DFT results

SnAuSb (P3m1, #156); r2SCAN+D3(BJ) (remark: doubtful: it includes the strain energy of another functional's geometry); energy relative to the P-43m structure: -87.24 meV/atom